Calculated properties

[HSE12] Rh2Al5 (P63/mmc), Zn substituting for Rh (12-fold site), 1 in 8: mean density of states in a window of roughly ±0.4 eV centred on E_F = 0.196 states/eV per atom
[PBEsol] Ti6RuCo3Cu2 (P4mm), Ag substituting for Ru, 1 in 4: mean density of states in a window of roughly ±0.4 eV centred on E_F = 1.113 states/eV per atom, spin polarization near E_F = 1.31 %, largest on-site spin moment = 0.427 Bohr magnetons